According to DFT-r2SCAN, LaAu4As (F-43m) (remark: metallic, and in good metals electrons carry most of the heat) has a bulk over shear modulus of 6.17, a longitudinal sound speed of 3.23 km/s, a transverse sound speed of 1.18 km/s, a mean sound speed of 1.34 km/s, a Debye temperature of 145 K and a minimum lattice thermal conductivity of 0.41 W/(m K).

At the DFT-r2SCAN level, LiO2 (Pbca) shows a bulk over shear modulus of 1.93, a longitudinal sound speed of 5.75 km/s, a transverse sound speed of 3.18 km/s, a mean sound speed of 3.55 km/s, a Debye temperature of 498 K and a minimum lattice thermal conductivity of 1.5 W/(m K).

According to DFT-r2SCAN, LaAgInGa2 (I-4m2) (remark: metallic, and in good metals electrons carry most of the heat) has a bulk over shear modulus of 1.62, a longitudinal sound speed of 4.29 km/s, a transverse sound speed of 2.50 km/s, a mean sound speed of 2.77 km/s, a Debye temperature of 295 K and a minimum lattice thermal conductivity of 0.66 W/(m K).

According to DFT-r2SCAN, Sr2ZnPdO5 (Cmc21) has a bulk over shear modulus of 1.94, a longitudinal sound speed of 4.88 km/s, a transverse sound speed of 2.69 km/s, a mean sound speed of 3.00 km/s, a Debye temperature of 377 K and a minimum lattice thermal conductivity of 1.0 W/(m K).

According to r2SCAN+rVV10, K2CuP3S9 (P21/c) has a bulk over shear modulus of 2.14, a longitudinal sound speed of 3.59 km/s, a transverse sound speed of 1.93 km/s, a mean sound speed of 2.15 km/s, a Debye temperature of 220 K and a minimum lattice thermal conductivity of 0.49 W/(m K).

At the DFT-r2SCAN level, Sr2HoSbO6 (P21/c) shows a bulk over shear modulus of 1.85, a longitudinal sound speed of 6.22 km/s, a transverse sound speed of 3.49 km/s, a mean sound speed of 3.88 km/s, a Debye temperature of 480 K and a minimum lattice thermal conductivity of 1.3 W/(m K).

At the DFT-r2SCAN level, CuAgAl2 (P4/mmm) (remark: metallic, and in good metals electrons carry most of the heat) shows a bulk over shear modulus of 7.41, a longitudinal sound speed of 4.52 km/s, a transverse sound speed of 1.53 km/s, a mean sound speed of 1.74 km/s, a Debye temperature of 211 K and a minimum lattice thermal conductivity of 0.70 W/(m K).

At the r2SCAN+U level, MnSnO4 (Cmmm) shows a bulk over shear modulus of 2.01, a longitudinal sound speed of 7.73 km/s, a transverse sound speed of 4.23 km/s, a mean sound speed of 4.71 km/s, a Debye temperature of 637 K and a minimum lattice thermal conductivity of 1.9 W/(m K).